Simulation summary

Calculations on the (10-10) surface of PdNiSi (P-62m) (16.0 Å film) with DFT-PBE yield an average nearest-neighbor distance of 2.360 Å, a geometric slab thickness excluding atomic radii of 14.61 Å and a minimum nearest-neighbour distance of 2.281 Å. Calculations on a (11-20) slab of NaLuS2 (sodium lutetium sulfide) (R-3m) (7.6 Å thin film) with DFT (LDA) yield an average nearest-neighbor distance of 2.577 Å, a geometric slab thickness excluding atomic radii of 5.883 Å and a minimum nearest-neighbour distance of 2.491 Å.